Calculated properties

Within DFT (r2SCAN), V_O near the a-ZrO2/a-SiO2 interface (0.3 Å deep in the a-SiO2 layer measured from interface 2, bonded to 1 Si and 2 Zr) (remark: one site in one model; includes a wider rearrangement of the stack; the same calculation in HSE06 missed its lab check) is found to have an effective correlation energy U_eff at charge state +1 of -2.10 eV.